{"formula": "baddeleyite-type HfO2", "case": "missing O atom (VO), charge -2, spin 1, on the O site with 4 Hf at a mean 2.20 Å, about C1 symmetry, nucleus: O with 4 Hf at 2.11 to 2.25 Å, 4.53 Å from the atom with the most spin", "xc": "PBEsol on HSE06 geometries", "remark": "the ground state is unsure", "¹⁷O isotropic hyperfine coupling constant [MHz]": -0.75, "¹⁷O anisotropic HFCC A_aniso (A∥ = A_iso + 2A_aniso) [MHz]": -1.43, "nuclear quadrupole coupling constant of ¹⁷O [MHz]": 0.45, "atomic spin population (Voronoi partitioning) [electrons]": 0.038}
{"formula": "alpha-quartz SiO2", "sg": "P3221", "case": "Zr on Si's site, charge -1, spin 1/2, about C2 symmetry, nucleus: O with 2 Si at 1.61 to 1.63 Å, 3.42 Å from the atom with the most spin, mean of 2 alike", "xc": "PBEsol on HSE06 geometries", "remark": "a lower, rearranged state exists", "¹⁷O isotropic hyperfine coupling constant [MHz]": -11.8, "¹⁷O anisotropic HFCC A_aniso (A∥ = A_iso + 2A_aniso) [MHz]": -0.41, "nuclear quadrupole coupling constant of ¹⁷O [MHz]": -5.04, "atomic spin population (Voronoi partitioning) [electrons]": 0.009}